Calculated properties

According to rSCAN, the point defect Va(C)⁰ in wurtzite silicon carbide (36-atom cell, C-rich) (remark: doubtful: it includes the strain energy of another functional's geometry) has an E_form of 5.52 eV. According to r²SCAN, the point defect Va(Si)⁰ (site 3 of 3) in niobium tungsten silicide Nb3WSi8 [#71] (36-atom cell, from the pure elements) has an E_form of 3.01 eV. At the GGA-PBEsol level, the point defect Ir(i)⁰ in iridium (27-atom cell, from the pure elements) shows an E_form of 11.80 eV. At the GGA-PBEsol level, the point defect Va(In)⁰ (10-fold site) in K-Co-In compound KCo2In9 [#191] (24-atom cell, from the pure elements) (remark: doubtful: it includes the strain energy of another functional's geometry) shows an E_form of 1.42 eV. According to vdW-DF-cx, the point defect Si(i)⁰ in hafnium iridium platinum silicide Hf2IrPtSi2 [#26] (24-atom cell, from the pure elements) (remark: doubtful: it includes the strain energy of another functional's geometry) has an E_form of 4.21 eV. According to r²SCAN, the point defect Ge(Si)⁰ (site 3 of 3) in Si5C3Ge2 [#8] (30-atom cell, from the pure elements) (remark: doubtful: it includes the strain energy of another functional's geometry) has an E_form of 0.74 eV. According to r²SCAN, the point defect Cr(Ta)⁰ in chromium tantalum sulfide CrTaS4 [#187] (24-atom cell, from the pure elements) (remark: doubtful: it includes the strain energy of another functional's geometry) has an E_form of 0.79 eV. At the r2SCAN+rVV10 level, the point defect Va(Se)⁰ in a sheet of InGaSeTe (36-atom cell, from the pure elements) shows an E_form of 3.57 eV.